r2SCAN predicts that a tetragonal SnGe2(001) slab in I41/amd, #141 (H-passivated thin film, t = 18.0 Å) has an ionization potential (IP) of 4.5 eV. HSE06 gives the (100) surface of CuHgSI in Pna21 (10.6 Å film) an ionization potential (IP) of 5.9 eV.